Computed values

formula, symmetry, system, functional, remark, result
NbPt2, Immm, "(110)-oriented surface, 6.8 Å slab", HSE06, -, calculated E_gap 0.00 eV
Y2Ge3N4O3, P-421m, "(100) surface, 7.8 Å film", HSE06, -, mean nearest-neighbour (NN) spacing 1.821 Å; geometric slab thickness excluding atomic radii 6.650 Å; minimum distance between any two atoms 1.692 Å
L21 GaMnRu2, -, -, SOGGA, not the ground state, density of states within about 0.2 eV of the Fermi energy 0.366 states/eV per atom; average Fermi velocity 3.385 10⁵ m/s; spin polarisation of the electronic states near the Fermi level 63.69 %; highest spin magnetic moment among all atomic sites 2.553 Bohr magnetons
BeCl3Tl, C2/m, -, vdW-DF2, -, electron effective mass m* 0.59 mₑ
Sc8Ge3BiTe4, R-3m, "neutral Te vacancy (site 2 of 2), 32-atom cell, from the pure elements", PET-OMAD-S (machine-learned potential), -, energy of formation 3.71 eV
Hf4S5Se5Zr, Cm, "atomically thin sheet, layer count 2", rVV10, -, calculated min. direct gap 0.743 eV
ordered Mg0.5Zn0.5Sc, P4/mmm, "neutral antisite zinc on the scandium sublattice, supercell of 32 atoms", PBEsol, -, density of states within about 0.4 eV of the Fermi energy 0.923 states/eV per atom
Al3Cu2PtZr3, P-62m, "(10-10)-oriented surface, 5.7 Å slab", PBEsol, -, E_surf 2.32 J/m2
La2Pd2SnZn, Pmc2_1, -, HSEsol, -, calculated E_gap 0.00 eV
NiSi3Zr2, Fmmm, "neutral vacancy on the silicon sublattice (site 2 of 2), supercell of 24 atoms", HSE06, -, density of states within about 0.4 eV of the Fermi energy 0.352 states/eV per atom
beryllia, Pm-3n, "neutral oxygen interstitial, oxygen-rich, 48 atoms/cell", PBEsol+D3(BJ), doubtful: it includes the strain energy of another functional's geometry, energy of formation 1.60 eV
OZr2, -, "(010) slab, approximately 8 Å thick, with Hf on the outermost Zr sites", PBEsol+U, -, density of states within about 0.2 eV of the Fermi energy 1.015 states/eV per atom
HfN6Nb3V2, P3m1, "lead incorporated on the hafnium sublattice, sublattice concentration 1/4", r2SCAN, -, "lattice constant a 2.943 Å; lattice parameter c 16.43 Å; doped-site bond distance d_avg, averaged over the 6 nearest neighbours 2.399 Å; volume change per atom 1.420 %"
manganese monosulfide, Cmc2_1, "nitrogen incorporated on the sulfur sublattice, sublattice concentration 1/16", r2SCAN, doubtful: it includes the strain energy of another functional's geometry, substitution energy 7.24 eV
Ag6BrClSe6Te2, R3m, -, PBEsol, -, ΔHf -0.12 eV atom⁻¹
LaYAg2, Fm-3m, -, r2SCAN, -, ΔHf -0.28 eV atom⁻¹